When benzotriazole adsorbed on amorphous SiO2 with 4.1 Si-CH3 per nm² (not dissociated, surface concentration 0.69E14 cm-2) is calculated with r²SCAN+rVV10 (remark: one small patch, and a learned potential made the glass), the closest H···O hydrogen-bonding contact, adsorbate N-H as donor is 2.19 angstrom.